DFT results

Crystal, Symmetry, Method, Remark, Mixing energy relative to HfZrCN and NbZrCN in the P3m1 structure [meV atom⁻¹]
Hf₂NbZr₃C₃N₃, P31m, r2SCAN, doubtful: it includes the strain energy of another functional's geometry, 3.465